DFT results

Zn$_{5}$HfSc$_{2}$ (I4/mmm) / r²SCAN / interband ε2 (3 eV): 15 / interband ε2 (5 eV): 8.6